amorphous SiO2 with 4.1 OH per nm², band of the bend of OH bonded to Si (mixed with the antisymmetric Si-O stretch of O bonded to two Si; the higher in wavenumber of 2 such; one mode per cell) at the reacting site before the step O-H* + O-SiH3* → (O)2SiH2* + H2 (earlier: SiH3(NiPr2) binds at O-H and loses NiPr2 as HNiPr2), 1.5 nm² cell; GGA-PBEsol (remark: such values missed their lab check in r2SCAN+rVV10; one small patch, and a learned potential made the glass); ω_harm 1131 cm-1
orthorhombic HfO2 [Pca21, no. 29], La-for-Hf substitution paired with an O-site vacancy (LaHf–VO), charge 0, spin 1/2, on the O site with 3 Hf at a mean 2.10 Å, about C1 symmetry, nucleus: Hf with 7 O at 2.02 to 2.26 Å, 3.5 Å from the atom with the most spin; HSE06 (remark: hardly checked against measurements for such a metal; the electron may be partly the host's own; the orbital term is left out, and may be large; the isotropic part lacks core polarization); smallest-magnitude principal value of the ¹⁷⁷Hf hyperfine tensor 20.9 MHz; ¹⁷⁷Hf principal hyperfine coupling constant (middle by magnitude) 21.7 MHz; ¹⁷⁷Hf HFC principal value Aii (greatest in magnitude) 23.5 MHz